Crystal & Symmetry & System & Method & Remark & Result \\
\hline
tetragonal LiO2 & P42/mnm, no. 136 & - & LDA & - & density of states within about 0.2 eV of the Fermi energy 0.862 states/eV per atom; ΔE (vs. Pnnm phase) 235.0 meV atom⁻¹ \\
orthorhombic Pd5Au & Cmmm, no. 65 & - & r²SCAN & - & density of states within about 0.2 eV of the Fermi energy 1.687 states/eV per atom \\
NbW5Mo & Fmm2 & +2.25% biaxial strain in the (001) plane & HSE03 & - & density of states within about 0.2 eV of the Fermi energy 0.362 states/eV per atom \\
monoclinic Co4NiCu5 & Cm, no. 8 & ε_biax = -1.2% in the (100) plane & GGA-PBEsol & - & density of states within about 0.2 eV of the Fermi energy 1.014 states/eV per atom; spin polarization near the Fermi level -64.17 %; highest spin moment of any atom 1.561 μB; strain energy per atom 3.389 meV atom⁻¹; average of the two in-plane principal stresses (tension taken as positive) -3.991 GPa \\
monoclinic MoIr3Co2 & C2/m, no. 12 & - & HSE & - & density of states within about 0.2 eV of the Fermi energy 0.483 states/eV per atom; spin polarization near the Fermi level -16.91 %; highest spin moment of any atom 2.012 μB \\
tetragonal Nb2N & I41/amd, no. 141 & - & vdW-DF3-opt2 & - & density of states within about 0.2 eV of the Fermi energy 0.509 states/eV per atom \\
B20 PtAl & P213, no. 198 & - & LDA & - & density of states within about 0.2 eV of the Fermi energy 0.208 states/eV per atom \\
Ag2Al & I4/mmm & - & WC & - & density of states within about 0.2 eV of the Fermi energy 0.225 states/eV per atom; mean carrier speed at the Fermi energy 11.82 10⁵ m/s \\
monoclinic ordered Hf0.25Zr0.75N & C2/m, no. 12 & +1.5% [100] uniaxial strain & SCAN & - & density of states within about 0.2 eV of the Fermi energy 0.307 states/eV per atom \\
tetragonal Cr7Ru & I4/mmm, no. 139 & - & r²SCAN & doubtful & density of states within about 0.2 eV of the Fermi energy 0.547 states/eV per atom; spin polarization near the Fermi level 75.91 %; highest spin moment of any atom 2.880 μB \\
tetragonal Cu4Si & I4/m, no. 87 & +1% [110] uniaxial strain & r²SCAN & - & density of states within about 0.2 eV of the Fermi energy 0.245 states/eV per atom \\
HfPd8 & I4/mmm & - & r²SCAN & - & density of states within about 0.2 eV of the Fermi energy 0.867 states/eV per atom; arithmetic mean of the Voigt and Reuss shear moduli 60.58 GPa; polycrystalline Young's modulus (Hill) 163.9 GPa; elastic stiffness constant C11 290.6 GPa; elastic stiffness constant C12 104.5 GPa; elastic stiffness constant C13 162.1 GPa \\